Simulation summary

Task: estimate the DD-PBE0 on HSE06 geometries result for the Ca(Zr)–Ta(Zr) complex in monoclinic zirconium(IV) oxide (charge -2, spin 1/2, about C1 symmetry, nucleus: Zr with 7 O at 1.98 to 2.34 Å, 3.9 Å from the atom with the most spin) (remark: not checked against measurements).
Answer: e²qQ/h (⁹¹Zr) -33.5 MHz

Q: What does r²SCAN on HSE06 geometries give for the La(Zr)–Vac(O) complex in zircon (ZrSiO₄) (charge +2, spin 1/2, about C1 symmetry, nucleus: Zr with 8 O at 2.05 to 2.31 Å, 2.12 Å from the atom with the most spin) (remark: the defect's images may have set the spin's place)?
A: The e²qQ/h (⁹¹Zr) is -23.1 MHz and the site spin magnetisation (Voronoi-cell integration) is -0.012 electrons.

Q: What does DD-PBE0 on HSE06 geometries give for the Zr(Si)–Oᵢ complex in alpha-quartz silicon(IV) oxide (space group P3₂21, #154) (charge +1, spin 1/2, about C1 symmetry, nucleus: Zr with 6 O at 1.89 to 2.52 Å, part of the defect, 2.32 Å from the atom with the most spin)?
A: The e²qQ/h (⁹¹Zr) is -67.2 MHz and the site spin magnetisation (Voronoi-cell integration) is -0.005 electrons.